First-principles data

W(110) (clean surface), reaction MoCl5 → MoCl4* + Cl* at a full inhibitor layer of imidazole (bound by imidazole → C3H3N2* + ½ H2; 6.1 per nm²), 1.48 nm² cell, gas at 10 Pa by transition-state theory on optB88-vdW//r2SCAN+rVV10 (remark: not checked against measurements; each molecule is taken to wait as the bound ion; the adsorbed precursor is ionized, so this holds only at about one per cell; the inhibitors move aside, over an unknown barrier; with estimated vibrations) → log10(k/s⁻¹) from the adsorbed state at 400 °C -2.6
TiN(111), with a full layer of O in the places of the next N, and H on one O in three, reaction Ru(cymene)(chd) → Ru(cymene)* + chd (with further changes of bonds; Ru(cymene)(chd) = (1,3-cyclohexadiene)(p-cymene)ruthenium), 0.93 nm² cell by optB88-vdW//r2SCAN+rVV10 (remark: not checked against measurements; other bonds change too) → reaction energy from the separated reactants to the adsorbed products -0.30 eV, E(separated products) − E(separated reactants) 0.49 eV, desorption energy of the gaseous by-product 0.78 eV